Calculated properties

- GeF2 (space group Fm-3m, No. 225): rev-vdW-DF2 formation energy from the elements -2.03 eV atom⁻¹ [measured: GeF2 (P212121): formation enthalpy -157.35 kcal/mol (298 K)]
- B2 TaRu (space group Pm-3m): AM05 formation energy from the elements -0.24 eV atom⁻¹
- InAlPAs (space group Pmm2): PET-OMat-S (machine-learned potential) formation energy from the elements -0.37 eV atom⁻¹
- ordered Ge0.25Si0.75O2 (space group P321, No. 150), P321-type order, 12% pairs of dissimilar atoms: WC (remark: doubtful: it includes the strain energy of another functional's geometry) formation energy from the elements -2.35 eV atom⁻¹
- AuAg9In2 (space group Cmmm, No. 65): PET-MAD-S 1.6 (machine-learned potential) formation energy from the elements -0.03 eV atom⁻¹
- TiMo (space group Cmmm, No. 65): SevenNet-l3i5 (machine-learned potential) formation energy from the elements -0.16 eV atom⁻¹
- ordered Hf0.25Zr0.75O2 (space group Amm2, No. 38): DFT-PBEsol formation energy from the elements -3.53 eV atom⁻¹
- Hf3S5Se (space group P3m1, No. 156): PET-OMAD-S+D3(BJ) (machine-learned potential) formation energy from the elements -1.65 eV atom⁻¹
- ordered Ca0.5Sr0.5ZrO3 (space group Amm2, No. 38): DFT-PBE formation energy from the elements -3.23 eV atom⁻¹
- TeMoSe6 (space group P4/mmm, No. 123): DFT-PBE formation energy from the elements 0.44 eV atom⁻¹
- ZrCrN2 (space group P-3m1, No. 164): DFT-PBEsol (remark: not the ground state) formation energy from the elements -0.96 eV atom⁻¹
- WMoO6 (space group P21/m), P21/m order with 33% unlike pairs: DFT-PBE (remark: doubtful: it includes the strain energy of another functional's geometry) formation energy from the elements -2.01 eV atom⁻¹
- Re2Pb (space group I4/mmm, No. 139): DFT-PBEsol formation energy from the elements 0.60 eV atom⁻¹
- Mn2Ni4HgSi (space group R-3m, No. 166): DFT-PBEsol formation energy from the elements -0.16 eV atom⁻¹
- HfGeO4 (space group P-421m): DFT-PBE formation energy from the elements -2.50 eV atom⁻¹
- AlIn5PAs5 (space group Pm, No. 6): MACE-MPA-0 (machine-learned potential) formation energy from the elements -0.27 eV atom⁻¹